First-principles data

- SnBi (space group P4/nmm): r2SCAN+rVV10 volume 31 Å³ per atom
- monoclinic LiSm2OsO6 (lithium samarium osmium oxide) (space group No. 14): r2SCAN shifted to the HSE06 gap refractive index at 589 nm (at 5° from c) 2.25, refractive index at 589 nm (at 36° from a) 2.30, refractive index at 589 nm (at 15° from b) 2.40
- orthorhombic Ru5Ga6 intermetallic (space group No. 71): r2SCAN nearest neighbours (Ru–Ga) 2.53 Å
- trigonal Co2RuIr2 intermetallic (space group No. 164): r2SCAN magnetic moment 0.0 μB per atom
- orthorhombic Au7GaGe2 (gold gallium germanide) (space group No. 65): r2SCAN states at Fermi level with spin-orbit coupling 0.32 per eV per atom
- rhombohedral Fr4ZnP2 (francium zinc phosphide) (space group No. 166): r2SCAN+rVV10 shifted to the HSE06 gap calculated onset above band gap 1.09 eV, onset of direct absorption at 10 per μm 2.33 eV, direct absorption at 589 nm 0.72 per μm, efficiency of an ideal solar cell 0.5 μm thick by direct absorption 9.2 %
- SrPuO4 (space group C2/m): r2SCAN+U site moments (Pu) 2.08 μB
- monoclinic Pb2HgO2F2 (space group No. 12): r2SCAN electron mass (at 23° from [101]) 0.58 m_e, electron mass (along b) 0.73 m_e, electron mass (at 13° from [10−1]) 0.88 m_e
- tetragonal Mg2CoNi2Zn5 intermetallic (space group No. 127): r2SCAN largest spin moment within a sphere 1.74 μB, best other order less best altermagnet -12 meV per magnetic atom
- tetragonal Mg3VRh4 intermetallic (space group No. 123): r2SCAN resistivity times mean free path along worst axis 49.4 ×10⁻¹⁶ Ω m²
- K2ZnO2 (space group Ibam): r2SCAN+SOC valence spin splitting 0.00 meV, valence spin splitting coefficient α 0.00 eV Å, conduction spin splitting 0.00 meV, conduction spin splitting coefficient α 0.00 eV Å
- monoclinic PaPuCl5 (protactinium plutonium chloride) (space group No. 11): r2SCAN+rVV10 nearest neighbours (Pa–Cl) 2.77 Å, nearest neighbours (Pu–Cl) 2.84 Å